Calculated properties

triclinic FeMn3Ni3 [P1] was studied in DFT-PBEsol, where its atomic volume equals 10.6 Å^3/atom.

Within DFT (LDA), rock-salt lithium chloride [Fm-3m] is found to have a static dielectric constant κ of 10.4. When LiCl (Fm-3m) is measured, the static permittivity is 11.05 (NaCl type).